DFT results

RPBE predicts that the heterostructure with two bcc Mo(110) leads separated by an hcp Ti(0001) spacer 7 atomic layers thick (stacking listed from the bottom, 15:14:15 coincidence supercell, up to 0.9% strain, close-packed rows aligned) (remark: the same calculation in r2SCAN missed its lab check; an idealized interface) has a work of adhesion (between the Ti and the upper Mo) of 4.27 J/m². PBEsol predicts that the band of the N-H stretch of hydrogen-bonded NH2 bonded to two Si (the lower in wavenumber of 2 such; one mode per cell) at the reacting site after the step N-H* + MoCl5 → N-MoCl4* + HCl on β-Si3N4(0001) covered with NH2 (6.0 nm⁻²) and NH (6.0 nm⁻²) (computational cell 1.5 nm² in area) (remark: such values missed their lab check in r2SCAN+rVV10; the product may have lower forms) has a harmonic wavenumber of 2534 cm-1. r2SCAN+rVV10 predicts that SnCl4 adsorbed on bare TiN(100) (coverage 0.86 per nm², intact) has a shortest bond from adsorbate Cl to surface Ti of 2.51 Å and a largest change in Sn-Cl bond length on adsorption of 0.349 Å. RPBE//r2SCAN+rVV10 predicts that the reaction O-H* + HfCl4 → O-HfCl3* + HCl (first ligand exchange) on hydroxylated MgO(111), with 13.1 bridging OH per nm² (0.91 nm² cell) (remark: r2SCAN+rVV10 missed its lab check on barriers) has an activation barrier (from the adsorbed state) of 0.45 eV, a transition-state energy (relative to the separated reactants) of -0.21 eV and a reverse barrier (from the adsorbed products) of 0.72 eV. r2SCAN+rVV10 gives rs-GaN with 25 cation% Mg and 25 cation% Zr (σ = 0, single SQS configuration, Ga24Mg12Zr12N48) a mean Bader charge of Ga of 1.69 e, a mean Bader charge of Zr of 2.37 e, a mean Bader charge of Mg of 1.72 e and a mean Bader charge of N of -1.86 e. optB88-vdW//rev-vdW-DF2 gives H loss from cyclo[C(CHC)CHCHCHCHCH]* to the surface, giving cyclo[C(CHC)CHCCHCHCH]* + H*, on Ru(10-11) (remark: the same calculation in rev-vdW-DF2 missed its lab check) an activation barrier from the adsorbed reactant of 0.96 eV. ωB97M-V//ωB97X-D3(BJ) predicts that the reactant complex of the gas-phase ligand exchange IrCp(CO)2 + AlH3 → IrH(CO)2 + AlH2Cp (total electron spin 0) (remark: not checked against measurements) has an enthalpy at 298 K relative to the separated reactants of -81.6 kJ/mol. HSE06 on r2SCAN geometries predicts that an O atom (bonded to 1 In, 1 Ga and 1 Zn; 2.97 Å from the defect) at an O vacancy (charge +2; the missing O was bonded to 1 In and 1 Ga; nearest metals In at 2.4 Å, Ga at 2.5 Å, In at 3.0 Å, Ga at 3.3 Å and Zn at 3.3 Å) in low-density amorphous structure of InGaZnO4 at 4.75 grams per cubic centimetre (remark: such values missed their lab check; a learned potential made the glass; includes a lasting rearrangement of the glass; the sign means little, as η is near 1) has a quadrupole coupling C_Q of ¹⁷O of 4.37 MHz.